Calculated properties

r2SCAN+SOC gives SnPbGeSi in Pmm2 a N(E) within ~0.4 eV of EF of 0.185 states/eV per atom.